Simulation summary

| Compound | Space group | System | Functional | Result |
|---|---|---|---|---|
| K<sub>2</sub>CaPbO<sub>4</sub> | P2/m | - | DD-RSH-CAM+SOC | calculated band gap 3.77 eV |
| Zr<sub>2</sub>Al<sub>3</sub> | P4/m | - | EAM (force field) | volume 20.1 Å³/atom |
| SrMn<sub>2</sub>Bi<sub>2</sub> | I4/mmm | under 0.5 GPa | r2SCAN+rVV10 | net moment 0.00 μB/atom |
| Mg<sub>3</sub>Cd<sub>3</sub>S<sub>4</sub>Te<sub>2</sub> | P3m1 | - | DFT (PBEsol) | volume 26.8 Å³/atom |
| Sr2Li2HfSe5 | C2/m | - | hybrid DFT (HSE06) | calculated band gap 1.51 eV |
| Mg2Pb3S5 | R-3m | -1% uniaxial strain along [1-100] | DFT (r2SCAN) | lattice constant a 3.953 Å; lattice constant c 50.34 Å; density 6.035 g/cm³; mean distance to the nearest neighbour 2.797 Å; shortest distance from S to its first shell of neighbours 2.659 Å; longest distance from S to its first shell of neighbours 2.969 Å |
| Cs3NaAu2AsP | Pm | - | PET-MAD-S 1.6 (machine-learned potential) | shear modulus (Hill average) 4.24 GPa; Young's modulus (Hill average) 11.66 GPa; Poisson's ratio (Hill average) 0.375; longitudinal speed of sound in a polycrystal 2.028 km/s; transverse speed of sound in a polycrystal 0.907 km/s; elastic Debye temperature 91.32 K |
| tetragonal perovskite potassium niobium oxide | - | - | PET-MAD-S 1.6 (machine-learned potential) | lowest optical phonon at the zone centre (negative if imaginary) -115.7 cm⁻¹ |
| α-NaFeO2-type SrHfN<sub>2</sub> | R-3m | - | r2SCANh | calculated band gap 1.16 eV |
| SrZn<sub>2</sub>Ga | R-3m | - | DFT (PBEsol) | bulk modulus 47 GPa |
| Li<sub>4</sub>RaSb<sub>2</sub> | R-3m | - | DFT (r2SCAN) | hole mass (harmonic mean over directions) 0.367 m_e |
| Mg<sub>3</sub>Pd<sub>2</sub>AuGa<sub>3</sub> | P-62m | - | DFT (PBEsol) | bulk modulus 94 GPa |